DFT results

PBEsol on r²SCAN+rVV10 geometries predicts that C in place of N at the 180° domain wall on (10-10) in wurtzite AlN (the zigzag inversion boundary IDB*, charge -1, one defect per 185 Å² of wall) (remark: not checked against measurements; uncorrected for its images' field, which can attract the wall) has a binding energy to the wall (positive if they attract) of 0.025 eV and a size of its energy difference between the two domains of 0.000 eV.
LDA on r²SCAN+rVV10 geometries gives zirconium substituted on the hafnium site at the 180° domain wall on (110) in ferroelectric Pca2_1 Hf0.5Zr0.5O2 (with the tetragonal pattern reversed and the polar layers in register, cations ordered in planes that alternate along c, charge 0, defect at (0, 0, 0) of the non-polar parent's cell, one defect per 74 Å² of wall) (remark: not checked against measurements) a binding energy to the wall (positive if they attract) of 0.001 eV and a size of its energy difference between the two domains of 0.000 eV.
r²SCAN+rVV10 predicts that Gd in place of Ga at the 180° domain wall on (10-10) in wurtzite GaN (the zigzag inversion boundary IDB*, charge 0, one defect per 99 Å² of wall) (remark: not checked against measurements) has a binding energy to the wall (positive if they attract) of 0.126 eV and a size of its energy difference between the two domains of 0.000 eV.
PBEsol on r²SCAN+rVV10 geometries predicts that V_Pb at a (110) 180° domain wall in tetragonal PbTiO3 (a and b locked to those of SrTiO3, defect with q = -2 at (0, 0, 0) (non-polar parent cell, fractional), A_wall = 91 Å² per defect) (remark: not checked against measurements; uncorrected for its images' field, which can attract the wall) has a binding energy to the wall (positive if they attract) of 0.100 eV and a size of its energy difference between the two domains of 0.000 eV.
HSE06 on r²SCAN+rVV10 geometries predicts that cerium substituted on the hafnium site at the 180° domain wall on (010) in ferroelectric Pca2_1 Hf0.5Zr0.5O2 (sign change of the tetragonal order parameter at a locally Pbca wall, polar sheets in register, layer-by-layer cation order along c, charge 0 defect at (x, y, z) = (0, 0, 0) of the nonpolar parent cell, one every 53 Å² of wall) (remark: not checked against measurements) has a binding energy to the wall (positive if they attract) of 0.015 eV and a size of its energy difference between the two domains of 0.000 eV.
r²SCAN on r²SCAN+rVV10 geometries predicts that zirconium substituted on the hafnium site at the 180° domain wall on (010) in ferroelectric Pca2_1 HfO2 (unflipped tetragonal distortion, zero polar-layer shift across the wall, q = 0, defect at x = 0, y = 0, z = 0 of the nonpolar parent cell, areal density 1/(53 Å²) on the wall) (remark: not checked against measurements) has a binding energy to the wall (positive if they attract) of 0.028 eV and a size of its energy difference between the two domains of 0.000 eV.
HSE06 on r²SCAN+rVV10 geometries gives the Mg_Ti–V_O defect complex at the 180° (100) domain wall in tetragonal PbTiO3 (with a and b clamped to SrTiO3, charge 0, defect at (0.5, 0.5, 0.5) and (0.5, 0.5, 0) of the non-polar parent's cell, one defect per 65 Å² of wall) (remark: not checked against measurements; the defect partly reverses its neighbours) a binding energy to the wall (positive if they attract) of 0.088 eV and a size of its energy difference between the two domains of 0.262 eV.
r²SCAN on r²SCAN+rVV10 geometries gives Sr in place of Al at the 180° domain wall on (11-20) in wurtzite AlN (the armchair inversion boundary, charge -1, one defect per 107 Å² of wall) (remark: not checked against measurements; a deeper place may be missing; uncorrected for its images' field, which can attract the wall) a binding energy to the wall (positive if they attract) of 0.063 eV.